Computed values

Mn2RuAuSb2 in P-4m2 / PBEsol / density: 9.328 g/cm³ / mean distance to the nearest neighbour: 2.620 Å / lattice constant a: 4.295 Å / lattice constant c: 6.285 Å / mean distance from the Ru site to its 8 nearest neighbours: 2.605 Å
LaIr2In2 in I4/mmm / r2SCAN / density: 11.26 g/cm³ / mean distance to the nearest neighbour: 2.796 Å / lattice constant a: 4.549 Å / lattice constant c: 10.73 Å / mean distance from the In site to its 5 nearest neighbours: 2.649 Å